First-principles data

- an N vacancy with added F near the interface of SiO2 on the polar faces of GaN, 3.9 Å into the GaN from interface 1, the Ga face, (0001), of GaN against SiO2: DFT-r2SCAN (remark: one site in one model; not checked against measurements) E_bind(F) referenced to F interstitial 4.9 Å deep in GaN, EF at valence-band maximum of GaN, positive for binding 6.77 eV, binding energy (positive if bound) relative to interstitial F 4.9 Å into the GaN, Fermi level at mid-gap of GaN 4.41 eV, E_bind(F) w.r.t. F_i 4.9 Å into GaN, positive if bound, EF at CBM(GaN) 2.76 eV
- N vacancy with added F near the interface of Si3N4 on the polar faces of GaN, Si3N4/GaN interface 1, gallium-polar (0001) orientation of the GaN, 3.9 Å into the GaN: DFT-HSE06 (remark: one site in one model; not checked against measurements) E_bind(F) referenced to F interstitial 4.9 Å deep in GaN, EF at valence-band maximum of GaN, positive for binding 4.81 eV, binding energy (positive if bound) relative to interstitial F 4.9 Å into the GaN, Fermi level at mid-gap of GaN 4.74 eV, E_bind(F) w.r.t. F_i 4.9 Å into GaN, positive if bound, EF at CBM(GaN) 2.40 eV